Formula & Symmetry & Case & Theory & Static permittivity \\
\hline
RbIBr2 & P63/mmc & on the lattice of KIBr2 & r2SCAN & 5 \\